Calculated properties

| Crystal | Symmetry | System | Method | F-O distance (in the most stable configuration found) [Å] |
|---|---|---|---|---|
| copper (Cu) | Fm-3m | interstitial O paired with F substituting for Cu, periodic simulation cell of 108 sites | DFT-r2SCAN | 2.48 |